formula & symmetry & system & functional & remark & volume change per Ge atom relative to the pure host [Å^3] \\
\hline
GaN (gallium nitride) & #186 & ordered alloy formed by replacing 1 out of every 8 Ga atoms with Ge, WZ structure, P3m1 Ga$_{7}$GeN$_{8}$ cell, charge state q = 0 & r2SCAN & good to about 1 Å³ & 4.1 \\